Calculated properties

Calculations on C-type Gd2O3 with DFT-HSE06 yield a computed maximum gap around the Fermi energy of 5.009 eV, a computed gap between the highest occupied and lowest unoccupied levels of 5.009 eV and a maximum site-projected spin moment of 6.937 μ_B. Measurements on Gd2O3 (Ia-3) find a band gap of 5.4 eV (cubic). Calculations on BaSrCa4P4 in C2/m with DFT (LDA) (remark: doubtful) yield an electron effective mass m* of 0.60 mₑ. Calculations on the (100) surface of BaCaSi in Pnma, no. 62 (16.9 Å thick film) with MACE-MPA-0 (machine-learned potential) yield a surface formation energy of 0.67 J/m2. Calculations on the (100) surface of Nb2Ir2In in P4/mbm (7.7 Å film) with DFT-HSE06 yield a density of electronic states g(E) within roughly 0.2 eV on either side of the Fermi level of 0.653 states/eV per atom. With MS0, we obtain for a (110) slab of PtZnIn (~11 Å thick, outermost In replaced by Al) (remark: doubtful: the k-mesh, or the interpolation on it, may be too coarse) a WF of 4.42 eV. Calculations on P_{Se} (next to 3 Pt) in ZrPtSe4 in C2/m, no. 12 (1 out of 24) with HSE06+D3(BJ) yield a computed maximum gap around the Fermi energy of 0.918 eV and a computed gap between the highest occupied and lowest unoccupied levels of 0.000 eV. With PBEsol+DMFT, we obtain for Ge_{Si} in Mn3Si in P4/mmm, no. 123 (1 out of 8) a largest local d moment surviving at long times in the paramagnet of 1.912 μ_B and a largest unscreened (instantaneous) d-shell local moment of 2.554 μ_B. With DFT-HSE06, we obtain for Vac_{O}^× (next to 3 In and 1 Zn) in CdZnIn4O8 in C2/m, no. 12 (28-atom supercell) a computed maximum gap around the Fermi energy of 1.065 eV and a computed gap between the highest occupied and lowest unoccupied levels of 1.065 eV.